bare Cu(111), reaction [C6H5S]* + RuO4 → [C6H5S]ORuO3* at a full inhibitor layer of benzenethiol (bound by PhSH → C6H5S* + ½ H2; 5.4 per nm²), less one molecule per cell,, 1.48 nm² cell, gas at 10 Pa | transition-state theory on r²SCAN+rVV10 (remark: not checked against measurements; from a constrained structure, not a true saddle; the adsorbed precursor is ionized, so this holds only at about one per cell; the rate leaves out the wait in a deeper state, so may be far too fast; the top may be a constrained point on the way into the layer; with estimated vibrations) | lg(A/s⁻¹) for the forward reaction of the adsorbed reactant, T = 250 °C: 12.1 | log10[k(250 °C)/s⁻¹] for the adsorbed precursor state reacting: 5.5
amorphous Al2O3 surface bearing 7.2 OH groups per nm², reaction O-H* + Ru(tmm)(CO)3 → O-Ru(CO)3(tmm·H)* (Ru(tmm)(CO)3 = tricarbonyl(trimethylenemethane)ruthenium) at a full inhibitor layer of ethanol (bound by EtOH + OH* → C2H5O* + H2O; 5.4 per nm²), less one molecule per cell,, 1.11 nm² cell, gas at 10 Pa | transition-state theory on r²SCAN+rVV10 (remark: not checked against measurements; one patch of a glass that a learned potential made; the slab has a lower form; with estimated vibrations) | lg(A/s⁻¹) for the forward reaction of the adsorbed reactant, T = 250 °C: 13.1 | log10[k(250 °C)/s⁻¹] for the adsorbed precursor state reacting: -15.6
dried a-SiO2 with strained, exposed Si sites and 1.4 free OH/nm², reaction PH2(tBu) → PH(tBu)* + H* (opening one of the surface's Si-O bonds; PH2(tBu) = (tert-butyl)phosphine), 1.45 nm² cell, gas at 10 Pa | transition-state theory on r²SCAN+rVV10 (remark: this method missed its lab check on sticking probabilities; one patch of a glass that a learned potential made; the slab has a lower form; with estimated vibrations) | lg(A/s⁻¹) for the forward reaction of the adsorbed reactant, T = 250 °C: 13.1 | log10[k(250 °C)/s⁻¹] for the adsorbed precursor state reacting: 1.7
bare W(110), reaction [S]* + Ta(NtBu)(NMe2)3 → NMe2* + [S]Ta(NtBu)(NMe2)2 (Ta(NtBu)(NMe2)3 = (tert-butylimido)tris(dimethylamido)tantalum) at a full inhibitor layer of butanethiol (bound by BuSH → C4H9* + S* + ½ H2; 2.7 per nm²), less one molecule per cell,, 1.48 nm² cell, gas at 10 Pa | transition-state theory on r²SCAN+rVV10 (remark: not checked against measurements; with estimated vibrations) | lg(A/s⁻¹) for the forward reaction of the adsorbed reactant, T = 250 °C: 13.1 | log10[k(250 °C)/s⁻¹] for the adsorbed precursor state reacting: 7.2
clean (110) surface of molybdenum, reaction Mo(NtBu)2(NMe2)2 → Mo(NtBu)2(NMe2)* + NMe2* (Mo(NtBu)2(NMe2)2 = bis(tert-butylimido)bis(dimethylamido)molybdenum) at a full inhibitor layer of acetylacetone (enol) (bound by Hacac → C5H7O2* + ½ H2; 3.3 per nm²), 1.54 nm² cell, gas at 10 Pa | transition-state theory on r²SCAN+rVV10 (remark: not checked against measurements; from a constrained structure, not a true saddle; with estimated vibrations) | lg(A/s⁻¹) for the forward reaction of the adsorbed reactant, T = 250 °C: 8.5 | log10[k(250 °C)/s⁻¹] for the adsorbed precursor state reacting: -42.0
model native oxide of W: a-WO3, 4.1 OH nm⁻², reaction O-[C4H13NSi]* + HfCl4 → O-HfCl3* + [C4H13NSi]Cl at a full inhibitor layer of bis(dimethylamino)dimethylsilane (bound by SiMe2(NMe2)2 + 2 H* → SiC4H13N* + C2H7N; 2.0 per nm²), less one molecule per cell,, 1.46 nm² cell, gas at 10 Pa | transition-state theory on r²SCAN+rVV10 (remark: not checked against measurements; an upper limit; one patch of a glass that a learned potential made; the product isn't quite the equation's; with estimated vibrations) | lg(A/s⁻¹) for the forward reaction of the adsorbed reactant, T = 250 °C: 13.1 | log10[k(250 °C)/s⁻¹] for the adsorbed precursor state reacting: -18.2
amorphous Si3N4 with 4.3 NH2 and 4.3 NH per nm², reaction RuO4 → RuO4* (in which the surface's Si-N bond parts) at a full inhibitor layer of butanoic acid (bound by nPrCOOH + NH2* → C4H7O2* + NH3; 4.3 per nm²), less one molecule per cell,, 1.16 nm² cell, gas at 10 Pa | transition-state theory on r²SCAN+rVV10 (remark: not checked against measurements; from a constrained structure, not a true saddle; its edge-sharing tetrahedra may be unusually reactive; one patch of a glass that a learned potential made; other bonds change too; the slab has a lower form; with estimated vibrations) | lg(A/s⁻¹) for the forward reaction of the adsorbed reactant, T = 250 °C: 12.3 | log10[k(250 °C)/s⁻¹] for the adsorbed precursor state reacting: -31.5
Cu2O(100) slab with 5.6 bridge-bonded OH per nm² (native Cu oxide model), reaction MoCl5 → MoCl4* + Cl*, 1.43 nm² cell, gas at 10 Pa | transition-state theory on r²SCAN+rVV10 (remark: this method missed its lab check on sticking probabilities; a lower path may exist; a spin crossing wasn't calculated; an electron probably moves on adsorption; includes a rearrangement of the surface; with estimated vibrations) | lg(A/s⁻¹) for the forward reaction of the adsorbed reactant, T = 250 °C: 13.1 | log10[k(250 °C)/s⁻¹] for the adsorbed precursor state reacting: 6.9
bare TiN(100), reaction Ru(tmm)(CO)3 → Ru(tmm)(CO)2* + CO* (Ru(tmm)(CO)3 = tricarbonyl(trimethylenemethane)ruthenium) at a full inhibitor layer of hexanethiol (bound by HexSH → C6H13S* + ½ H2; 5.6 per nm²), 1.78 nm² cell, gas at 10 Pa | transition-state theory on r²SCAN+rVV10 (remark: not checked against measurements; from a constrained structure, not a true saddle; its electronic state is in doubt; other bonds change too; with estimated vibrations) | lg(A/s⁻¹) for the forward reaction of the adsorbed reactant, T = 250 °C: 11.3 | log10[k(250 °C)/s⁻¹] for the adsorbed precursor state reacting: -57.5
clean (0001) surface of ruthenium, reaction [C2H3O2]* + Hf(NMe2)4 → NMe2* + [C2H3O2]Hf(NMe2)3* (Hf(NMe2)4 = tetrakis(dimethylamido)hafnium) at a full inhibitor layer of acetic acid (bound by AcOH → C2H3O2* + ½ H2; 7.6 per nm²), less one molecule per cell,, 1.57 nm² cell, gas at 10 Pa | transition-state theory on r²SCAN+rVV10 (remark: not checked against measurements; with estimated vibrations) | lg(A/s⁻¹) for the forward reaction of the adsorbed reactant, T = 250 °C: 8.6 | log10[k(250 °C)/s⁻¹] for the adsorbed precursor state reacting: -8.3
clean (111) surface of platinum, reaction Ru(tmm)(CO)3 → C7H5O3Ru* + H* (by C-H scission; Ru(tmm)(CO)3 = tricarbonyl(trimethylenemethane)ruthenium) at a full inhibitor layer of trimethoxy(propyl)silane (bound by Si(nPr)(OMe)3 → SiC6H15O3* + ½ H2; 1.8 per nm²), 1.67 nm² cell, gas at 10 Pa | transition-state theory on r²SCAN+rVV10 (remark: not checked against measurements; an unconfirmed saddle; with estimated vibrations) | lg(A/s⁻¹) for the forward reaction of the adsorbed reactant, T = 250 °C: 11.8 | log10[k(250 °C)/s⁻¹] for the adsorbed precursor state reacting: -2.6
amorphous MoO3 with 4.1 OH per nm² (a model of molybdenum's native oxide), reaction hexyne → C6H10* (in which its C bonds to the surface's O; hexyne = 3-hexyne), 1.46 nm² cell, gas at 10 Pa | transition-state theory on r²SCAN+rVV10 (remark: this method missed its lab check on sticking probabilities; one patch of a glass that a learned potential made; the path was followed in a higher electronic state; with estimated vibrations) | lg(A/s⁻¹) for the forward reaction of the adsorbed reactant, T = 250 °C: 11.9 | log10[k(250 °C)/s⁻¹] for the adsorbed precursor state reacting: 1.2